DFT results

According to r2SCAN+rVV10, the band of the bend of OH bonded to Si (mixed with the motion of the slab's own bonds; the higher in wavenumber of 2 such; one mode per cell) at the reacting site before the step O-H* + SiMe3Cl → O-SiMe2Cl* + CH4 on OH-terminated amorphous SiO₂ (4.1 OH nm⁻²) (supercell cross-section 1.5 nm²) (remark: one small patch, and a learned potential made the glass; less sure, as it couples to atoms that were held) has a fraction of the band's vibrational character from the assigned motion of 66 %.
According to harmonic transition-state theory on rev-vdW-DF2, the reaction Ir(cod)(Cp)* → Ir(cyclo[CCHCHCHCH])(cod)* + H* on Ir(211) precovered with 1.6 (Cp) per nm² (1.82 nm² cell, cod: 1,5-cyclooctadiene) (remark: this method missed its lab check on clean surfaces' barriers; the barrier may be far too high, as the path may not begin at the reactant's lowest pose; any barrier to entering the layer is left out; may be too fast, as any rise to the separated fragments isn't counted) has a log10 of the reactive sticking probability at 300 °C, assuming no blocking by the layer of 0.0.
At the r2SCAN ΔSCF level, C on O's site next to Mo on In's site in bixbyite In2O3 (Ia-3) (charge +3, on the In site with 6 O at 2.18 Å, atom: O with 1 C at 1.34 Å and 2 In at 2.19 to 2.45 Å, 1.3 Å from the defect) (remark: such values missed their lab check; less sure, as charge may have moved towards the hole) shows a ΔEB(O 1s) relative to the perfect crystal of 3.35 eV and a core-hole screening component of the oxygen 1s XPS chemical shift vs. the defect-free crystal of 0.11 eV.
At the r2SCAN ΔSCF on r2SCAN+rVV10 geometries level, a C atom (in C5H7O2, which has no bond to the surface; bonded to O and 2 C; one of 2 alike) of reacted acetylacetone (enol) (split into C5H7O2 (with no bond to the surface) and H (on N)) on GaN(101̄0) with one NH₂ on each surface Ga atom and one H on each surface N atom (surface coverage 1.01 nm⁻²) (remark: its lab check passed, but had no case like this; other products may be lower) shows a C 1s BE (vs. E_vac of the adsorbate-free surface, one-point calibration to experiment) of 290.79 eV.
According to HSE, Bi_P in Ga₃AlP₄ (P4̄3m) (ordered alloy) has an only stable charge state of 0.00 e.
According to LAK on r2SCAN geometries, an O atom (bonded to 2 In and 2 Zn at 1.97 to 2.11 Å) in amorphous In-Zn oxide (In:Zn = 2:1) (defect-free, quenched sample 7) (remark: such values missed their lab check; a learned potential made the glass; the sign means little, as η is near 1) has a C_Q (e²qQ/h) of ¹⁷O of -1.44 MHz.
At the r2SCAN molecular dynamics level, a lattice O atom given an initial recoil energy in InGaZnO₄ (layered Ga/Zn-ordered structure (b < a < c), 1 Ga + 3 In bonded neighbours, 182-atom box, T = 0 K, kick [-1 0.49 -0.37], 60° off the nearest bond direction, miss distance 0.8 Å to the Zn atom 3.7 Å ahead) (remark: this method missed its lab check in oxides; may be off, as a trajectory didn't conserve energy well; may depend on the k-points and the cell's size; from the kinematics of one head-on collision with a free atom) shows a minimum incident H ion energy to transfer the threshold displacement energy (any surviving defect) of 88.3 eV, a minimum incident He ion energy to transfer the threshold displacement energy (any surviving defect) of 30.8 eV, a minimum incident B ion energy to transfer the threshold displacement energy (any surviving defect) of 20.5 eV, a minimum incident F ion energy to transfer the threshold displacement energy (any surviving defect) of 19.8 eV, a minimum incident Ar ion energy to transfer the threshold displacement energy (any surviving defect) of 24.1 eV and a minimum incident As ion energy to transfer the threshold displacement energy (any surviving defect) of 34.0 eV.
At the HSE level, Mn_Ti in rutile (TiO₂) (spin magnetic moments of 4 and 3 μB in charge states +1 and 0, respectively) (remark: the same atoms are lower as another defect; depends on the cell's size; the host itself traps this carrier about as well) shows a (1+/0) defect level above the top of the valence band of 0.29 eV and a (1+/0) defect level below the bottom of the conduction band of 3.13 eV.